Calculated properties

[LDA] ordered Al0.5Ga0.5As in Cm, neutral arsenic monovacancy (site 2 of 4), supercell of 32 atoms: avg. 1NN radial relaxation around the defect (+ outward, − inward) = -0.164 Å, maximum atomic displacement in the host lattice = 0.552 Å
[optB86b-vdW] 1T-HfS2, nanosheet, 3L: electron affinity χ = 5.37 eV
[LDA] ordered MgTe0.5S0.5 in P-4m2: computed width of the largest electronic gap close to EF = 1.458 eV, computed electronic gap between occupied and empty levels = 1.458 eV
[PBE] HfZr2N3 in P-3m1: density of states within about 0.4 eV of the Fermi energy = 0.316 states/eV per atom, G_Hill = 155.4 GPa, Young's modulus E in the Hill approximation = 387.1 GPa, elastic stiffness coefficient c11 = 451.5 GPa, elastic stiffness coefficient c12 = 139.4 GPa, elastic stiffness coefficient c13 = 170.0 GPa
[PBE] Zn2MgO3 in P3m1, gallium substitutional on zinc (site 1 of 4), with 8.33% gallium: unit-cell parameter a = 3.303 Å, c lattice constant = 15.72 Å, average distance from the impurity site to the 4 nearest atoms = 1.911 Å, relative change in volume per atom = 0.748 %
[PBEsol] Bi2La in Cmce, (110)-oriented surface, 4.6 Å thick film: work function φ = 4.08 eV
[rev-vdW-DF2] ordered GaTe0.5S0.5 in R3m, nanosheet, 2L: computed band gap Eg = 0.29 eV
[vdW-DF-C09] 1T-VTe2, nanosheet, layer count 1 (remark: doubtful: it includes the strain energy of another functional's geometry): ΔHf = -0.16 eV/atom
[LAK] Sn2GeSi in P3m1, P substituting for Si (next to 4 Sn), 1 in 8: density of states within about 0.4 eV of the Fermi energy = 0.177 states/eV per atom
[r2SCAN+D3(BJ)] PtSn2SSe5 in Cm: directional harmonic mean hole mass ⟨1/mh*⟩⁻¹ = 0.416 mₑ
[MACE-MPA-0 (machine-learned potential)] Ge3C in R3m, neutral carbon monovacancy, 28-site supercell, μ_Ge at the Ge-rich limit: formation energy E_f = 0.08 eV
[HSE06@PBE] AlGaInN3 in Cm, (010)-oriented surface, 6.5 Å thick film: computed band gap Eg = 2.33 eV
[LDA] Pb3SnCs4Br12 in Im-3m (remark: doubtful: it includes the strain energy of another functional's geometry): CsPbBr3–CsSnBr3 mixing energy (Pm-3m endmembers as reference) = 0.710 meV atom⁻¹
[HSE06@PBE] ordered Ge0.5Si0.5O2 in P21/c, (001)-oriented surface, 9.4 Å thick film: ionization potential = 8.51 eV
[PBE0@PBE] ordered CdSe0.5Te0.5 in P3m1, (11-20)-oriented surface, 6.7 Å thick film: computed band gap Eg = 3.08 eV
[PET-MAD-S 1.6 (machine-learned potential)] Hf2TiVSi8 in Cm: G_Hill = 93.23 GPa, Young's modulus E in the Hill approximation = 227.6 GPa